Computed values

According to hybrid DFT (HSE06), AlNiGe [F-43m] has a cell volume per atom of 14.5 Å3/atom.